First-principles data

1. Li₃P (lithium phosphide) in Fm3̄m, temperature: 1000: PET-MAD corrected by r2SCAN+rVV10 maximum minus minimum axial CTE (300–1000 K, MD with a DFT-corrected MLIP) 0.0 ppm/K